DFT results

We ran r²SCAN on SmPtGe2 in Immm (remark: 4f levels left out) and found that its theoretical bandgap energy is 0.0 eV. When the (131) surface of ZrRh in Cmcm is calculated with r²SCAN, the γ_surf is 1.7 J/m2. We ran r²SCAN on Zr4Co2Cd2In3 in Pbam and found that its shear modulus is 43 GPa and its elastic modulus is 112 GPa. When Ca3SiO4Cl2 in P21/c is calculated with r²SCAN, the bulk modulus B is 45 GPa. We ran r2SCAN with the RPA's correction on a neutral Pt vacancy (V_Pt) in Pt6CuGa in Fm-3m and found that its RPA-corrected E_f(V_Pt) is 1.58 eV. We ran PBE0 on Mg15ZrSi16O48 in Cmm2 and found that its magnetic moment per atom is 0.0 μB/atom. We ran DD-r2SCANH with spin-orbit coupling on Pb6GeO8 in F-43m and found that its theoretical bandgap energy is 3.9 eV. When CaHfSb2 in R-3m is calculated with GGA-PBEsol, the bulk modulus B is 61 GPa. When Bi7NbAs8S24 in P1 is calculated with r2SCAN+rVV10, the theoretical bandgap energy is 0.6 eV. When Bi15Mg32PO72 in P3 is calculated with HSE, the theoretical bandgap energy is 2.6 eV. We ran r2SCAN+rVV10 on HgGeS in P21/m and found that its volume per atom is 24 Å^3/atom. We ran r²SCAN on Ti3SnC2 MAX phase and found that its bulk modulus B is 170 GPa. We ran r²SCAN on ordered Sr6Hf0.75Zr0.25O8 in Pm-3m and found that its theoretical bandgap energy is 4.2 eV. When the (102) surface plane of Pt2Cu in Pnma is calculated with r²SCAN, the γ_surf is 1.6 J/m2. When the (0001) surface plane of SnSb2Te3 in P-3m1 is calculated with r2SCAN+rVV10, the E_vac − EF is 5.0 eV. We ran r²SCAN on the (103) surface plane of Sc2PdAl in P4/mmm and found that its γ_surf is 1.5 J/m2. We ran r²SCAN on Cs2ZrAs2O8 in Pnma and found that its ΔHf is -2.1 eV atom⁻¹. When Nb2MoSi in P42/nbc (spin-paired calculation) is calculated with r²SCAN, the theoretical density is 7.91 g/cc, the cohesion energy is 6.21 eV atom⁻¹ and the total density of states (TDOS) at EF is 0.519 per eV per atom. We ran G0W0 with spin-orbit coupling on HgIn4P4S in R3m and found that its theoretical bandgap energy is 1.1 eV. We ran r²SCAN on La3Pd4As4 in Immm and found that its bulk modulus B is 101 GPa. We ran HSE on Ag2HgSnSe4 in I-42m and found that its theoretical bandgap energy is 0.4 eV. We ran G₀W₀@r2SCAN on ZnBe2Te3 in Cc (start: r²SCAN) and found that its minimum direct gap from r²SCAN-based G₀W₀ is 3.53 eV and its direct QP gap minus fundamental QP gap (G_0W_0 from r2SCAN) is 0.34 eV. We ran r²SCAN on Mg2CoIr5B2 in P4/mbm and found that its shear modulus is 103 GPa and its elastic modulus is 271 GPa. We ran r2SCAN+rVV10 on Ho(TeO3)Cl in Pnma (remark: 4f moments left out) and found that its magnetic moment per atom is 0.0 μB/atom.